At the r²SCAN level, Fe₂NiSn [F-43m, no. 216] shows a mass per unit volume of 8.927 g/cm3, an average nearest-neighbour interatomic distance of 2.594 Å, a cell parameter a of 5.992 Å and a mean bond length between the Sn site and its 8 nearest neighbours of 2.594 Å.